Calculations on the metathesis reaction Ti(CH$_{3}$)$_{3}$F + Al(CH$_{3}$)$_{3}$ → Ti(CH$_{3}$)$_{4}$ + Al(CH$_{3}$)$_{2}$F in the gas phase with collision-limit rate theory on PBE0-D3(BJ)//ωB97X-D3(BJ) (remark: not checked against measurements; no saddle was found, and the real rate may be far lower) yield a log10 k$_{∞}$ at 100 °C (upper limit, k$_{∞}$ in cm³ molecule⁻¹ s⁻¹) of -14.1, a log10 k$_{∞}$ at 200 °C (upper limit, k$_{∞}$ in cm³ molecule⁻¹ s⁻¹) of -13.1, a log10 k$_{∞}$ at 300 °C (upper limit, k$_{∞}$ in cm³ molecule⁻¹ s⁻¹) of -12.4 and a log10 k$_{∞}$ at 400 °C (upper limit, k$_{∞}$ in cm³ molecule⁻¹ s⁻¹) of -11.9.

With collision-limit rate theory on CCSD(T)//ωB97X-D3(BJ), we obtain for the gas-phase silylation reaction YCl$_{3}$ + SiHCl$_{3}$ → Y(SiCl$_{3}$)Cl$_{2}$ + HCl (remark: not checked against measurements; no saddle was found, and the real rate may be far lower; a species has a lower isomer; an atom bridges the metal and another atom in the product) a log10 k$_{∞}$ at 100 °C (upper limit, k$_{∞}$ in cm³ molecule⁻¹ s⁻¹) of -30.6, a log10 k$_{∞}$ at 200 °C (upper limit, k$_{∞}$ in cm³ molecule⁻¹ s⁻¹) of -26.3, a log10 k$_{∞}$ at 300 °C (upper limit, k$_{∞}$ in cm³ molecule⁻¹ s⁻¹) of -23.4 and a log10 k$_{∞}$ at 400 °C (upper limit, k$_{∞}$ in cm³ molecule⁻¹ s⁻¹) of -21.4.

Calculations on the gas-phase ligand exchange TiH2I2 + SiH4 → TiH3I + SiH3I with collision-limit rate theory on ωB97M-V//ωB97X-D3(BJ) (remark: not checked against measurements; no saddle was found, and the real rate may be far lower; the pair may lose H2 instead) yield a log10 k$_{∞}$ at 100 °C (upper limit, k$_{∞}$ in cm³ molecule⁻¹ s⁻¹) of -24.6, a log10 k$_{∞}$ at 200 °C (upper limit, k$_{∞}$ in cm³ molecule⁻¹ s⁻¹) of -21.2, a log10 k$_{∞}$ at 300 °C (upper limit, k$_{∞}$ in cm³ molecule⁻¹ s⁻¹) of -18.9 and a log10 k$_{∞}$ at 400 °C (upper limit, k$_{∞}$ in cm³ molecule⁻¹ s⁻¹) of -17.3.

Calculations on the metathesis reaction ZrCl$_{4}$ + In(CH$_{3}$)$_{3}$ → Zr(CH$_{3}$)Cl$_{3}$ + In(CH$_{3}$)$_{2}$Cl in the gas phase with collision-limit rate theory on PBE0-D3(BJ)//ωB97X-D3(BJ) (remark: not checked against measurements; no saddle was found, and the real rate may be far lower) yield a log10 k$_{∞}$ at 100 °C (upper limit, k$_{∞}$ in cm³ molecule⁻¹ s⁻¹) of -12.1, a log10 k$_{∞}$ at 200 °C (upper limit, k$_{∞}$ in cm³ molecule⁻¹ s⁻¹) of -11.4, a log10 k$_{∞}$ at 300 °C (upper limit, k$_{∞}$ in cm³ molecule⁻¹ s⁻¹) of -10.9 and a log10 k$_{∞}$ at 400 °C (upper limit, k$_{∞}$ in cm³ molecule⁻¹ s⁻¹) of -10.6.

With collision-limit rate theory on PBE0-D3(BJ)//ωB97X-D3(BJ), we obtain for the gas-phase reaction Hf(CH3O)3Cp + cyclo[NHSiH2NHSiH2] → Hf(NHSiH2NHSiH2OCH3)(CH3O)2Cp (second reactant: a molecular model of a silazane ring of two Si; surface modeled: silicon nitride) (remark: not checked against measurements; no saddle was found, and the real rate may be far lower; the new group bends back onto the metal, which a surface may not allow; a structure keeps a stray imaginary mode; a second search found a slower path, over a saddle) a log10 k$_{∞}$ at 100 °C (upper limit, k$_{∞}$ in cm³ molecule⁻¹ s⁻¹) of -9.6, a log10 k$_{∞}$ at 200 °C (upper limit, k$_{∞}$ in cm³ molecule⁻¹ s⁻¹) of -9.5, a log10 k$_{∞}$ at 300 °C (upper limit, k$_{∞}$ in cm³ molecule⁻¹ s⁻¹) of -9.5 and a log10 k$_{∞}$ at 400 °C (upper limit, k$_{∞}$ in cm³ molecule⁻¹ s⁻¹) of -9.6.

Calculations on the gas-phase ligand exchange Ni(tmeda)Cl2 + SiH3N(CH3)2 → Ni(N(CH3)2)(tmeda)Cl + SiH3Cl (tmeda: tetramethylethylenediamine) with collision-limit rate theory on ωB97M-V//ωB97X-D3(BJ) (remark: not checked against measurements; no saddle was found, and the real rate may be far lower) yield a log10 k$_{∞}$ at 100 °C (upper limit, k$_{∞}$ in cm³ molecule⁻¹ s⁻¹) of -25.7, a log10 k$_{∞}$ at 200 °C (upper limit, k$_{∞}$ in cm³ molecule⁻¹ s⁻¹) of -22.4, a log10 k$_{∞}$ at 300 °C (upper limit, k$_{∞}$ in cm³ molecule⁻¹ s⁻¹) of -20.3 and a log10 k$_{∞}$ at 400 °C (upper limit, k$_{∞}$ in cm³ molecule⁻¹ s⁻¹) of -18.8.

With collision-limit rate theory on r²SCAN-D4//ωB97X-D3(BJ), we obtain for the gas-phase ligand exchange Sc(N(CH3)2)3 + Zn(C2H5)2 → Sc(N(CH3)2)2(C2H5) + Zn(N(CH3)2)(C2H5) (remark: not checked against measurements; no saddle was found, and the real rate may be far lower) a log10 k$_{∞}$ at 100 °C (upper limit, k$_{∞}$ in cm³ molecule⁻¹ s⁻¹) of -18.4, a log10 k$_{∞}$ at 200 °C (upper limit, k$_{∞}$ in cm³ molecule⁻¹ s⁻¹) of -16.2, a log10 k$_{∞}$ at 300 °C (upper limit, k$_{∞}$ in cm³ molecule⁻¹ s⁻¹) of -14.8 and a log10 k$_{∞}$ at 400 °C (upper limit, k$_{∞}$ in cm³ molecule⁻¹ s⁻¹) of -13.8.

With collision theory for hard spheres 5 Å across, we obtain for the insertion TiCl$_{4}$(g) + GeH$_{2}$(g) → Ti(GeH$_{2}$Cl)Cl$_{3}$(g) (remark: not checked against measurements; no saddle was found, and the real rate may be far lower; may be far slower at low pressure) a log10 k$_{∞}$ at 100 °C (upper limit, k$_{∞}$ in cm³ molecule⁻¹ s⁻¹) of -9.5, a log10 k$_{∞}$ at 200 °C (upper limit, k$_{∞}$ in cm³ molecule⁻¹ s⁻¹) of -9.5, a log10 k$_{∞}$ at 300 °C (upper limit, k$_{∞}$ in cm³ molecule⁻¹ s⁻¹) of -9.4 and a log10 k$_{∞}$ at 400 °C (upper limit, k$_{∞}$ in cm³ molecule⁻¹ s⁻¹) of -9.4.